ωB97M-V//r²SCAN+rVV10 gives the ligand transfer O* + POCl3 → O-POCl2* + Cl*, which hands Cl to a top Si atom (originally bonded to 4 O) on amorphous SiO2 with 1.4 free OH per nm² (1.45 nm² cell) (remark: not checked against measurements; a lower path may exist; one patch of a glass that a learned potential made; the site is in a strained three-membered ring; the surface is metastable, as it has a lower form) an activation barrier relative to the adsorbed state of 2.42 eV, a transition-state energy relative to the separated reactants of 1.52 eV, a barrier height for the reverse reaction of 3.61 eV and an overall barrier (largest rise from any state to a later one) of 2.42 eV.